Calculated properties

Formula	Space group	Method	Calculated VBM–CBM gap [eV]
Fe2O3·H2O	#13	r2SCAN+U+rVV10	2.25